| Crystal | Space group | System | Method | Remark | Result |
|---|---|---|---|---|---|
| gas-phase reaction RhF6 + N2H4 → Rh(NH2NH)F5 + HF | - | - | ωB97X-D3(BJ) | - | activation entropy at 298 K and 1 bar (from separated reactants, quartet path) -121.4 J/(mol K); zero-point contribution to the activation enthalpy (from separated reactants, quartet path) -4.4 kJ/mol |
| amorphous In-Ga oxide (In:Ga = 3:1) | - | O atom (bonded to 2 In and 1 Ga at 1.84 to 2.10 Å), defect-free, quenched sample 2 | LAK on r2SCAN geometries | such values missed their lab check; a learned potential made the glass | ¹⁷O QCC (C_Q) 4.86 MHz |
| Rh(CH2CHCH2)2(a) + H(a) → Rh(CH2CHCH2)(a) + CH3CHCH2(a) step at the silicon-terminated (011) plane of the MnP-type phase of RhSi (indexed with b < a < c) | - | - | RPBE//rev-vdW-DF2 | this method puts whole depositions too far uphill | ΔE of reaction with adsorbates at infinite separation -0.82 eV |
| buckled-dimer p(2×2) phase of the clean Si0.5Ge0.5 (100) face | - | GeCl4 adsorbed, 1.22 nm² slab cell, gas phase at 10 Pa | transition-state theory on r2SCAN+rVV10 | not checked against measurements; one random arrangement of the alloy | log10 θ_mol,eq (fractional, non-reactive) at 250 °C -8.0 |
| gaseous SiCl2(AsH3) | - | name: (arsine)dichlorosilicon | r2SCAN-D4//ωB97X-D3(BJ) | not checked against measurements | vertical ionisation energy (VIE) 8.39 eV; IP_ad 7.67 eV; EA (adiabatic, anion made up of loosely associated fragments) 1.32 eV; VDE (anion optimizes to a loose complex of fragments) 1.70 eV |
| non-crystalline InGaZnO4 | - | one H2O molecule, deepest energy well in a single cell, centered 2.33 Å from the closest atom of the undisturbed matrix, with a closest contact of 1.48 Å between H and O | rev-vdW-DF2 on r2SCAN+rVV10 geometries | not checked against measurements; a learned potential made the glass; bonds of the glass change; for the intact gas, which may also react with the glass | ΔE_sol (free gas → dissolved state, negative if exothermic) -1.00 eV |
| zirconium trialuminide | I4/mmm | interstitial Cl atom, D0_23 structure | r²SCAN | a host atom left its site as it relaxed | point-defect relaxation volume from a 200-site supercell calculation 25.7 Å3; nearest defect atom–Al distance 2.21 angstrom; Bader charge on the Cl point-defect atom -1.34 e |
| isolated K⁰–Pd⁰ atom pair | - | lowest electronic state found, relative to the separated-atom limit | scalar-relativistic PBE0 | not checked against measurements | interaction potential at an internuclear distance of 1.2 Å 47.16 eV; interaction potential at an internuclear distance of 1.3 Å 30.02 eV; interaction potential at an internuclear distance of 1.4 Å 18.80 eV; interaction potential at an internuclear distance of 1.5 Å 11.50 eV; interaction potential at an internuclear distance of 1.6 Å 6.814 eV; interaction potential at an internuclear distance of 1.8 Å 1.991 eV |
| gas-phase formation of SnHCl3 and SiHCl3 from SnCl4 and SiH2Cl2 via ligand exchange | - | - | CCSD(T)//ωB97X-D3(BJ) | not checked against measurements; its basis overbinds saddles with such heavy atoms, so the barrier is probably too low | ΔH‡ (298 K, singlet path, vs. separated reactants) 134.5 kJ mol⁻¹ |
| H interstitial in amorphous In-Ga-Zn-O (In:Ga:Zn = 2:1:2) | - | EF = E_CBM, μ = ½E(H2) | HSE06 | a learned potential made the glass; not checked against measurements | standard deviation over samples of the lowest formation energy among all sites, charge +1 0.15 eV; std. dev. over samples of E_form at the lowest-energy site (charge -1, hydride sites only at charge -1) 0.16 eV |
| beta-Ga2O3 | C2/m | Li on Ga's site, tetrahedral Ga site, charge -2, no free-carrier scattering, 1e20 defects/cm³ | PBEsol (partly with r2SCAN force constants) + T-matrix and Boltzmann transport | the same calculation in r2SCAN missed its lab check on dopants that give free carriers; the defect's scattering is probably a little low; the change in the bonds probably reaches beyond the atoms calculated; the longest shear waves are probably too slow | average defect scattering rate of 1 THz phonons from the force-constant difference alone 0.47 ns⁻¹ |
| beta-trisilicon tetranitride | - | N vacancy defect next to substitutional B on the Si site, charge +1, spin 1/2, on the N site with 3 Si at a mean 1.73 Å, about Cs symmetry, nucleus: Si with 3 N at 1.69 to 1.70 Å, with the most spin, mean of 2 alike | DD-PBE0 on HSE06 geometries | this charge is never the stable one | net spin within the atom's Voronoi cell 0.306 electrons |
| an extra O atom in amorphous WN | - | mean over cells, most stable site half filled in equilibrium with ideal triplet O2 gas | PBEsol on rescaled r2SCAN geometries | not checked against measurements; the glass itself settled at a site, which makes this unsure; a learned potential made the glass | log₁₀(P_gas/1 bar) at T = 25 °C -73.0; log₁₀(P_gas/1 bar) at T = 100 °C -56.3; log₁₀(P_gas/1 bar) at T = 400 °C -26.9 |
| reaction TiCpCl3(g) + 21/4 SiH3Cl(g) → TiSi2(s) + CpH(g) + 7/4 SiHCl3(g) + 3/2 SiCl2(g) + 13/2 H2(g) | - | - | ωB97M(2) with measured sublimation enthalpies and rev-vdW-DF2's formation energy of the solid | the same calculation in ωB97M-V missed its lab check | heat of reaction at 298 K (ΔH) 2.10 eV |
| gas-phase dissociative ionization e⁻ + MoCp(OH) → Mo(OH)⁺ + Cp + 2 e⁻ | - | - | PBE0-D3(BJ)//ωB97X-D3(BJ) | not checked against measurements | thermochemical threshold at 0 K 11.53 eV |
| t-Hf0.5Zr0.5O2 (001) slab in vacuum (P42/nmc, 6 cation layers) | - | indexed on a 3.6 × 3.6 × 5.2 Å cell, Hf and Zr in alternate planes, at +3% biaxial strain, bare, held to its symmetry | HSE06 on r2SCAN+rVV10 geometries | not checked against measurements; keeps its phase only while its symmetry is held; the k-mesh can miss a band edge | ionisation energy I (mean of top and bottom faces) 7.91 eV; average electron affinity (EA) of the top and bottom surfaces 2.99 eV; calculated E_gap (counting any surface states) 4.9 eV |